{"formula": "Ge dangling bond (backed by two O and one Ge) with P in place of the Ge near the interface of GeO2 on Ge(001) (model 2)", "case": "1.2 Å into the amorphous GeO2 from interface 1", "xc": "r²SCAN", "remark": "one site in one model; shallow levels aren't counted", "charge state of lowest formation energy over the whole Ge band gap [e]": 0.00}